[HSE06 on r2SCAN+rVV10 geometries] Ca-doped orthorhombic Pbcn HfO2 with 3.12% of cation sites doped and charge-compensating O vacancies on 1.56% of O sites, ε_xx = ε_yy = -3% referred to the polar phase's (001) plane, this phase's own lowest-energy orientation, one SQS realization, Hf31CaO63 (remark: not checked against measurements): energy relative to the polar Pca21 film = -49.8 meV per formula unit
[LAK on r2SCAN geometries] InGaZnO4 in the amorphous state, Ga atom (bonded to 4 O; 2.67 Å from the defect) at an O vacancy holding one H (charge -1; as H on metal; the missing O was bonded to 1 In, 1 Ga and 1 Zn; nearest metals In at 1.9 Å, Ga at 2.1 Å, Zn at 2.1 Å, Ga at 2.8 Å and Ga at 3.2 Å) (remark: such values missed their lab check; a learned potential made the glass; it may ionize in a larger cell; metals trap two of the electrons, and in HSE06 such forms are almost never as stable as charge +1): quadrupole coupling C_Q of ⁷¹Ga = -14.1 MHz
[transition-state theory on optB88-vdW//r2SCAN+rVV10] bare Cu(111), 1-octanethiol adsorbed, 1.48 nm² cell (remark: not checked against measurements): Arrhenius activation energy of molecular desorption (250 °C) = 1.43 eV, log10 of the rate constant of molecular desorption in s⁻¹ (150 °C) = 2.0, log10 of the rate constant of molecular desorption in s⁻¹ (250 °C) = 5.3, log10 of the rate constant of molecular desorption in s⁻¹ (350 °C) = 7.5, log10 of the rate constant of molecular desorption in s⁻¹ (450 °C) = 9.1
[rev-vdW-DF2//r2SCAN+rVV10] amorphous TiO2 with 4.1 OH per 100 Å² of surface, reaction O-H* + MoO2(acac)2 → O-MoO2(acac)* + Hacac (MoO2(acac)2 = bis(acetylacetonato)dioxomolybdenum), simulation cell cross-section 1.46 nm² (remark: r2SCAN+rVV10 missed its lab check on barriers; a lower path may exist; a lower, reacted state exists; one patch of a glass that a learned potential made; the saddle may be that of another motion): activation barrier (from the adsorbed state) = 0.83 eV
[rev-vdW-DF2] Al(Me-amd)(CH3)2 adsorbed on Ru(0001), Me-amd: N,N'-dimethylacetamidinate (remark: a bond is so stretched that an adsorbate may be little more than its pieces; some starts fell apart, so it may be short-lived): longest Al-N bond length within the adsorbate = 2.47 Å, longest C-N bond length within the adsorbate = 1.47 Å, C-C bond length within the adsorbate = 1.51 Å
[r2SCAN with semicore states] amorphous In-Zn mixed oxide with a molar In-to-Zn ratio of 1:5, Zn atom (bonded to 4 O at 1.97 to 2.09 Å), sample 2, generated by quenching, no defect introduced (remark: such values missed their lab check; a learned potential made the glass): quadrupole coupling C_Q of ⁶⁷Zn = 22.7 MHz
[HSE06] tungsten substituting for gallium near the interface of amorphous HfO2 on amorphous InGa3Zn2O8, in the amorphous InGa3Zn2O8, 4.0 Å away from interface 1 (remark: one site in one model; one charge is only metastable; the glass itself may hold the carrier; includes a wider rearrangement of the stack; this method missed its lab check): transition level above valence band of amorphous InGa3Zn2O8 (+3/+2) = 2.98 eV
[rev-vdW-DF2] Mo(CO)(NO) adsorbate on Mo(321) (remark: this method missed its lab check; some starts fell apart, so it may be short-lived): formation energy (against Mo(s), CH4(g), H2O(g), NH3(g) and H2(g)) = 1.04 eV
[r2SCAN+rVV10] α-cristobalite SiO2(101) with a surface fluorine density of 4.9 nm⁻², etch step (*O)SiF3 + CF4(g) → *OCF3 + SiF4(g) (CF4 breaking the last Si-O back bond; once the site has reacted with 2 HF), supercell cross-section 1.63 nm²: highest occupied level of the slab (after the step, with any gaseous product gone, relative to vacuum) = -9.15 eV, lowest unoccupied level of the slab (after the step, with any gaseous product gone, relative to vacuum) = -2.24 eV, change in the cell's outward dipole (after the step, with any gaseous product gone, from the surface before the step) = -0.03 e Å
[r2SCAN] a-InGaZnO (In:Ga:Zn = 2:1:2), O atom (bonded to 1 In, 1 Ga and 2 Zn; 2.94 Å from the defect) at an O vacancy holding one H (charge -1; as H on metal; the missing O was bonded to 1 In, 1 Ga and 1 Zn; nearest metals Ga at 1.8 Å, Zn at 2.0 Å, In at 2.5 Å, Zn at 3.0 Å and Zn at 3.3 Å) (remark: not checked against measurements; a learned potential made the glass; it may ionize in a larger cell; metals trap two of the electrons, and in HSE06 such forms are almost never as stable as charge +1; includes a lasting rearrangement of the glass; without the cell's charged background, about 0.2 eV higher per unit of positive charge; with the core hole its sign may differ): initial-state O 1s binding-energy shift (relative to its element's mean in the defect-free film) = 1.01 eV, initial-state O 1s binding-energy shift (relative to the same atom without the defect) = 0.17 eV
[r2SCAN] one excess H2O in molecular or dissociated (2 OH) form in a-InGaZnO (In/Ga/Zn = 1/3/6), charge 0, as two hydroxyls, with O bonded to Zn at 2.02 Å, Zn at 2.12 Å, In at 2.28 Å, and O bonded to Zn at 1.97 Å, Ga at 1.99 Å (remark: a learned potential made the glass): highest harmonic wavenumber of the defect's atoms, with the host held = 3608 cm-1, mean Bader charge of that O = -1.29 e
[HSE06] V_O defect in amorphous In-Ga-Zn oxide, In/Ga/Zn = 2/1/1, 171-atom model no. 1, E_F = E_CBM, chemical potential from ½O2 (remark: a learned potential made the glass; not checked against measurements; corrected for the glass's own relaxation): formation energy at the most stable site (charge +2) = 2.09 eV